DFT results

1. Ir5RhCo4 intermetallic in Amm2: GGA-PBEsol average distance between Ir and its 12 nearest neighbours 2.614 Å
2. Co2Ir2Ni in Cm: r²SCAN average distance between Ir and its 12 nearest neighbours 2.600 Å, average distance between Co and its 12 nearest neighbours 2.593 Å
3. IrRu3 intermetallic in Imm2: r²SCAN average distance between Ir and its 12 nearest neighbours 2.684 Å